Simulation summary

At the PET-OMat-S (machine-learned potential) level, an atomically thin sheet of ordered BiSbTe2.5Se0.5 shows an alloy formation energy referenced to the corresponding BiSbTe3 and BiSbSe3 sheets of 5.441 meV per atom.

At the PBEsol level, an atomically thin sheet of BiSbTeSe2 (remark: doubtful: it includes the strain energy of another functional's geometry) shows an alloy formation energy referenced to the corresponding BiSbTe3 and BiSbSe3 sheets of 15.44 meV per atom.